First-principles data

Bis(cyclopentadienyl)cobalt adsorbed on a full inhibitor layer of aniline (bound by aniline → C6H6N* + ½ H2; 5.4 per nm²) on clean Cu(111) (cell footprint 1.48 nm²) was studied in r²SCAN+rVV10 (remark: not checked against measurements), where its molecular adsorption energy (negative if bound) equals -0.58 eV.

Within CCSD(T)//ωB97X-D3(BJ), dissociative attachment of a free electron to an isolated ZrS molecule to form Zr⁻ and S (remark: not checked against measurements; some of this molecule's thresholds have a large triples correction; a ground state's spin is unsure; an atom's spin-orbit lowering may be too small) is found to have a thermodynamic energy threshold E_thr at 0 K of 5.25 eV.

Pt on Si's site next to interstitial Na in diamond cubic Si (space group Fd-3m) (net spin 1 μB at charge +2 and 0 μB at charge +1) was studied in r2SCAN (remark: the spin is unsure; the pair isn't bound at some charges; one charge would lose its carrier to a band; other motions may carry the capture; the carrier changes its orbital on the way; such barriers missed their lab check, and real ones can be far lower), where its Marcus-theory energy barrier to electron capture, initial charge +2 equals 1.32 eV.

a free-standing (100) film of 6 cation layers cut from polar orthorhombic (Pca21) Hf0.5Zr0.5O2 (polar axis c, Hf and Zr in alternate planes, 1×2 cell, bare, doped with 1 Si for Hf per 51 Å² cell, dopants in the middle layers) was studied in r²SCAN+rVV10 (remark: not checked against measurements; includes the doped film's leaving its phase; the k-mesh can miss a band edge), where its ionisation energy (face with the higher vacuum level before doping) equals 7.56 eV, its ionisation energy (face with the lower vacuum level before doping) equals 7.41 eV, its electron affinity (face with the higher vacuum level before doping) equals 3.54 eV, its electron affinity (face with the lower vacuum level before doping) equals 3.38 eV and its computed band gap E_g (counting any surface states) equals 4.0 eV.